Calculated properties

formula	space group	system	theory	remark	result	lab value
monoclinic HfTi6N7	C2/m, no. 12	-2.4% uniaxial deformation along [001]	DFT-PBE	-	density of states within about 0.4 eV of the Fermi level 0.408 states/eV per atom; energy relative to the unstrained cell 7.292 meV/atom; uniaxial stress, positive in tension -9.442 GPa	-
HgTiNSb	P3m1	at 2 GPa	DFT-PBE	-	volume 23 Å³ per atom	-
cubic caesium lead chloride	-	(111) biaxial strain, ε∥ = +1.6%, ε⊥ = 0	DFT-PBEsol	-	mean distance to the nearest neighbour 3.067 Å; shortest distance from Cl to its first shell of neighbours 2.837 Å; longest distance from Cl to its first shell of neighbours 2.837 Å	-
tetragonal BaTiO3	P4mm	+1% biaxial strain in the (001) plane	GW (G0W0 from LDA)	-	calculated smallest direct gap 3.654 eV	unstrained BaTiO3 (P4mm): smallest direct gap = 3.05 eV (298 K, optical absorption)
trigonal PbGe7	P3m1, no. 156	+1.2% uniaxial deformation along [1-100]	GFN1-xTB (tight binding)	-	volume 26 Å³ per atom	-
orthorhombic ScRe2SiC	Cmcm, no. 63	-	PET-OMat-S (machine-learned potential)	-	bulk modulus 208 GPa	-
orthorhombic Ag2CuSn	Pmm2, no. 25	+2% uniaxial deformation along [010], cell otherwise fixed	PW91	-	density of states within about 0.2 eV of the Fermi level 0.267 states/eV per atom	-
tetragonal HfGeN2	P4/mmm, no. 123	-	PET-OMAD-S (machine-learned potential)	-	lowest optical phonon at the zone centre (negative if imaginary) -121.4 cm⁻¹	-
trigonal TaCrN2	P-3m1, no. 164	-	DFT-PBEsol	-	density of states within about 0.2 eV of the Fermi level 0.597 states/eV per atom; mean Fermi velocity 3.662 10⁵ m/s; largest spin moment on one atom 0.000 μB	-
tetragonal PtNiCu6	P4/mmm, no. 123	-	PET-OMat-S (machine-learned potential)	-	energy of formation -0.1 eV per atom	-
monoclinic KAu3S2	C2/m, no. 12	ε_biax = -0.75% in the (001) plane	DFT-PBE	-	mean electron mass 0.38 electron masses	-
monoclinic In5GaP3As3	Cm, no. 8	-	PET-MAD-S 1.6 (machine-learned potential)	-	bulk modulus 61 GPa	-
V6CN2	P312	-	PET-MAD-S 1.6 (machine-learned potential)	-	bulk modulus 252 GPa	-
Y2GaInN4	R3m	on the lattice of Y2ScInN4	DFT-PBEsol	doubtful	mean electronic relative permittivity 10.52; long-wavelength refractive index (mean over directions) 3.244	-
AgCu2Co	P-6m2	-	DFT-PBEsol	-	volume 13 Å³ per atom	-
monoclinic AgFe11O17	Cm, no. 8	-	PBE+U	-	energy of formation -1.6 eV per atom	-
cubic BST 50/50	Fm-3m, no. 225	-	BLYP	-	mean electron mass 0.57 electron masses	-
trigonal Zn3S2Te	P3m1, no. 156	ε_biax = +2% in the (0001) plane	HSEsol	-	calculated smallest direct gap 1.339 eV	-
orthorhombic ordered MgSe0.5Te0.5	Pmn21, no. 31	-	DFT-PBEsol	-	lowest optical phonon at the zone centre (negative if imaginary) 38.81 cm⁻¹	-
Cs2SiSe3	C2/m	+5.4% shear strain between [001] and [010]	PBEsol+D3(BJ)	doubtful: the differences between the cells may be largely numerical noise or rounding	hole mass (harmonic mean over directions) 1.481 m_e	-
rhombohedral InFe3O6	R3, no. 146	ε_biax = +2% in the (0001) plane	SevenNet-l3i5 (machine-learned potential)	-	volume 11 Å³ per atom	-
trigonal ZrTaWC3	P-3m1, no. 164	-2.4% uniaxial deformation along [1-100]	DFT-PBEsol	-	lattice constant a 3.112 Å; lattice constant c 15.62 Å; density 12.30 g/cm³; mean distance to the nearest neighbour 2.200 Å; shortest distance from Ta to its first shell of neighbours 2.204 Å; longest distance from Ta to its first shell of neighbours 2.228 Å	-
Fe2Co	Fmmm	-	MEAM (force field)	-	volume 12 Å³ per atom	-
rock-salt ScS	Fm-3m	-	DFT-PBE	-	density of states within about 0.2 eV of the Fermi level 0.543 states/eV per atom; mean Fermi velocity 7.135 10⁵ m/s	-
monoclinic AgCuAl3	Cm, no. 8	+2.4% uniaxial deformation along [100], cell otherwise fixed	RPBE+D3	-	calculated band gap 0.0 eV	-
2H-gallium monoarsenide	-	-	LDA (VWN)	-	calculated band gap 0.3 eV	GaAs (cubic, F-43m): band gap = 1.4 eV (298 K)
tetragonal ordered CdSe0.2Te0.8	I4/mmm, no. 139	-	MACE-MPA-0 (machine-learned potential)	without LO-TO splitting	top optical phonon 125 cm⁻¹	-
hexagonal CsK2	P63/mmc, no. 194	ε_biax = -3% in the (0001) plane	PW91	-	density of states within about 0.4 eV of the Fermi level 0.820 states/eV per atom	-
cubic Eu3Sb5O12	I-43m, no. 217	-	DFT-PBEsol	-	largest spin moment on one atom 6.008 μB	-
CdNiFe4O8	R3m	on the lattice of MgNiFe4O8	DFT-PBEsol	doubtful: the cells may be in different spin or electronic states, so their differences needn't come from the stated change	net moment 0.4 μB per atom	-
trigonal CdGeNBi	P3m1, no. 156	-	PET-OMat-S (machine-learned potential)	-	lowest optical phonon at the zone centre (negative if imaginary) 53.10 cm⁻¹	-
trigonal ordered MoSe1.5Te0.5	P3m1, no. 156	ε_biax = +2.4% in the (0001) plane	PET-OMAD-S+D3(BJ) (machine-learned potential)	-	energy relative to the unstrained cell 14.50 meV/atom; mean in-plane stress, positive in tension 4.730 GPa	-